- HfGeW2O10 (space group Pmm2): rVV10 (remark: doubtful: it includes the strain energy of another functional's geometry) energy of mixing from HfWO5 and GeWO5 in the Pmma structure -15.04 meV/atom